fluorinated (-111) surface of monoclinic HfO2 with 18.3 F atoms per nm², Hf atom (in HfI3; bonded to 3 I, and to 3 F of the surface) of reacted HfI4 (split into HfI3 (on F) and I (on Hf)), surface coverage 0.76 nm⁻² | PBEsol ΔSCF on r2SCAN+rVV10 geometries (remark: its lab check passed, but had no case like this; the surface is metastable, as it has a lower form; its calibration, in a metal, may not carry over; other products may be lower; less sure for a transition metal in a compound) | core-level Hf 4f7/2 binding energy (from the vacuum level of the adsorbate-free surface, calibrated to one measured line): 22.68 eV